First-principles data

crystal; space group; method; remark; result
cubic TaO2Br (tantalum dioxybromide); Im-3, No. 204; r2SCAN; without LO-TO splitting; top zone-centre optical mode 953 1/cm
triclinic Cu7Na14O28Sn2Ti5; P-1, No. 2; r²SCAN+U; -; enthalpy of formation -2.03 eV atom⁻¹